Computed values

[rev-vdW-DF2] surface reaction SiI* + H* → HI* + Si* on the Si-terminated TaSi2(10-12) surface (remark: the saddle is mainly another motion than the bond's breaking): Si-I separation at the saddle point for the dissociating bond = 4.36 angstrom, iodine-hydrogen distance in the activated complex (bond being formed) = 1.65 angstrom, abs(ν_imag) at the TS, rigid slab = 202 1/cm, Bader charge on the adsorbate in the transition state (net) = -0.16 e, zero-point vibrational energy correction to the forward reaction barrier = -0.07 eV
[CCSD(T)//ωB97X-D3(BJ)] electron-induced dipolar dissociation (DD) of an isolated BO molecule into B⁺ and O⁻ (remark: not checked against measurements): thermodynamic threshold (T = 0 K) = 15.04 eV
[harmonic transition-state theory on rev-vdW-DF2] decomposition of chemisorbed or physisorbed Ir(CH2CHCH2)(CO)3 to surface-bound Ir(CH2CHCH)(CO)3 and H on Al/Ir-terminated IrAl(110) (remark: this method missed its lab check on barriers): log10(kf/s⁻¹) at 200 °C = 5.8, log10(kf/s⁻¹) at 300 °C = 7.1, log10(kf/s⁻¹) at 400 °C = 8.1, common logarithm of the rate constant of the back reaction in s⁻¹ per site, at 300 °C and unit coverages = 5.8, log10 of the reaction probability per gas-surface collision at 300 °C = 0.0
[r2SCAN+rVV10] Cu2O(100) with 5.6 bridging OH per nm² (a model of copper's native oxide), reaction HfCl4 → HfCl3* + Cl* at a full inhibitor layer of 3-hexyne (bound by hexyne + H* → C6H11*; 2.8 per nm²), less one molecule per cell,, 1.43 nm² cell (remark: not checked against measurements; from a constrained structure, not a true saddle): apparent activation energy relative to the separated reactants = -1.36 eV, reaction barrier from the adsorbed state = 0.07 eV, shift of the transition-state energy by the inhibitor, inhibited less uninhibited surface, each at its best site = -0.13 eV
[r2SCAN on r2SCAN+rVV10 geometries] 2H-phase MoTe2 (P63/mmc) with 3.12% Nb-for-Mo substitution (dopant concentration 4.1×10²⁰ cm⁻³), bulk layered crystal, periodic array of neutral dopants, at the undoped r2SCAN+rVV10 lattice, no spin-orbit coupling (remark: the same calculation in HSE06 missed its lab check): optical effective mass m*_opt (undoped host, rigid bands, same hole concentration) = 1.33 mₑ, unscreened plasma energy Ep for an equal density of holes in the frozen band structure of the undoped crystal = 0.649 eV
[LAK on r2SCAN geometries] amorphous In-Ga-Zn oxide (In:Ga:Zn = 1:3:2), Zn atom (bonded to 4 O; 3.61 Å from the defect) at interstitial H (charge -1; as H on metal; nearest metals Ga at 1.5 Å, Zn at 2.5 Å, In at 2.5 Å, Ga at 3.0 Å and Zn at 3.4 Å) (remark: such values missed their lab check; a learned potential made the glass; usually not the lowest form at this charge; the sign means little, as η is near 1): C_Q (e²qQ/h) of ⁶⁷Zn = 18.3 MHz
[LDA] polar orthorhombic (Pca21) HfO2 with Mn on 6.25% of the cation sites and compensating vacancies on 3.12% of the O sites, stress-free, one quasi-random Hf30Mn2O62 cell, lowest unconstrained path found for polarization reversal in 32 formula units (remark: not checked against measurements): switching barrier Eb = 32.8 meV per formula unit
[DD-PBE0 on r2SCAN geometries] an extra Ru atom in borosilicate glass with four B to 15 Si, charge 0, mean over cells' lowest sites (remark: not checked against measurements; the glass is a bond-switching model): insertion energy relative to an isolated Ru atom = -0.09 eV
[r²SCAN] polar orthorhombic (Pca21) HfO2 with Mg on 3.12% of the cation sites and compensating vacancies on 1.56% of the O sites, (001) film at 0% biaxial strain, one quasi-random Hf31MgO63 cell (remark: not checked against measurements): unit-cell edge length a = 5.239 angstrom, lattice constant b = 5.028 angstrom, lattice constant c = 5.070 angstrom
[transition-state theory on PBEsol with r2SCAN+rVV10's prefactor] isolated Cu adatom on clean β-Si3N4(0001) (remark: the same calculation in r2SCAN+rVV10 missed its lab check on barriers; the surface is metastable, as it has a lower form): site-to-site jump frequency per path along the easiest direction at 25 °C = 1.9 s⁻¹, site-to-site jump frequency per path along the easiest direction at 100 °C = 530 s⁻¹, site-to-site jump frequency per path along the easiest direction at 250 °C = 330000 s⁻¹, site-to-site jump frequency per path along the easiest direction at 400 °C = 1.2e+07 s⁻¹
[ωB97M-V without VV10//ωB97X-D3(BJ)] gaseous Rh(PH3), name: (phosphine)rhodium: μ = 0.58 D
[r2SCAN + T-matrix and Boltzmann transport] corundum-type Ga2O3, point defect As_Ga, charge +2, no free-carrier scattering, 1e20 defects/cm³ (remark: this method missed its lab check on dopants that give free carriers; the defect's scattering is probably a little low): average rate of phonon scattering by defects at 1.5 THz from bond-stiffness changes alone = 0.53 ns⁻¹, average rate of phonon scattering by defects at 2 THz from bond-stiffness changes alone = 2.2 ns⁻¹, average rate of phonon scattering by defects at 3 THz from bond-stiffness changes alone = 22 ns⁻¹, average rate of phonon scattering by defects at 4 THz from bond-stiffness changes alone = 61 ns⁻¹, average rate of phonon scattering by defects at 6 THz from bond-stiffness changes alone = 48 ns⁻¹, average rate of phonon scattering by defects at 8 THz from bond-stiffness changes alone = 84 ns⁻¹